DFT results

Compound, Symmetry, Case, Method, Remark, Result
AlIn2Sb3, #65, -, DFT-PBEsol, -, average volume per atom 26.1 Å3/atom
GaAsO4, #14, at the lattice parameters of ScAsO4, DFT-r2SCAN, -, bulk modulus K 141 GPa
Pt2ReSSe5, #156, -, BEEF-vdW, doubtful: it relaxed to a cell whose proportions differ from the given one's by over 8%, magnetization M 0.11 μB/atom
AuTl5O2Se, #123, -, DFT-r2SCAN, -, "ρ_calc 8.490 g cm⁻³; mean distance to the closest neighbouring atom 2.537 angstrom; unit-cell edge length a 5.273 angstrom; ⟨d_NN⟩ (Tl site, 2-fold coordination) 2.670 angstrom"